Simulation summary

The (101) facet of W₄VNb₅ (#123) (9.4 Å slab) was studied in HSE06 hybrid DFT (remark: doubtful: it includes the strain energy of another functional's geometry), where its surface energy equals 3.34 J/m2.

Within r2SCAN meta-GGA, Al₆BeP₂As₅ (#5) (pair arrangement: intermediate) (remark: doubtful) is found to have a pair binding energy (negative = bound) of -0.150 eV.

Within TM, the (110) surface of thortveitite-type Sc2Ge2O7 (C2/m) (10.3 Å film) is found to have a theoretical band-gap energy of 3.91 eV.

The point defect V_Ga⁰ in Ga₃Co₃Ge (#166) (28-atom cell, chemical potentials of the pure elements) was studied in PET-OMat-S (machine-learned potential), where its formation energy equals 1.19 eV.

Within r2SCAN+SOC, In₂PdRh (#123) is found to have a density of states within about 0.4 eV of the Fermi energy of 0.426 states/eV per atom.

Within r2SCAN meta-GGA, the point defect Hg_Zn in AlZn₂Sr₄Si₅ (#187) (site fraction 1/6) is found to have a ⟨dNN⟩ (dopant site, 3-fold coordination) of 2.541 Å and a per-atom volume change ΔV/V0 of 0.969 %.

The (100) facet of Y₂Se₂Te (#71) (8.4 Å slab) was studied in r2SCAN meta-GGA, where its surface energy equals 0.82 J/m2.

Within DFT-LDA, Ni3Si (Pm-3m) is found to have a density of states within about 0.4 eV of the Fermi energy of 0.640 states/eV per atom.

Sc2IrNi3 (R-3m) was studied in DFT-LDA, where its average volume per atom equals 13.5 Å³ per atom.

The (001) facet of Al₂ZnCu₃ (#74) (6.3 Å slab) was studied in r2SCAN meta-GGA, where its average distance from each atom to its closest neighbor equals 2.532 Å, its height difference between the highest and lowest nuclei in the film equals 4.375 Å and its minimum distance between any two atoms equals 2.518 Å.

A neutral H interstitial in Zn6S5Se (Cm) (36-atom cell) was studied in r2SCAN meta-GGA, where its total spin magnetic moment of the cell equals 1 Bohr magnetons and its largest on-site spin moment equals 0.161 Bohr magnetons.

Within DFT (PBEsol), the point defect Se_Te in a sheet of tungsten ditelluride (WTe₂) (7.14% Se substitution) (remark: doubtful) is found to have an electron affinity (EA) of 3.56 eV.